Simulation summary

At the r2SCAN level, sarcopside-type Ni₃P₂O₈ (under 9 GPa pressure) shows an electron band mass of 2.49 m_e. According to PBE0@PBE, WMoSSe3 (P3m1) (-2% biaxial strain in the (0001) plane) has a calculated lowest direct band-gap energy E_dir of 2.868 eV.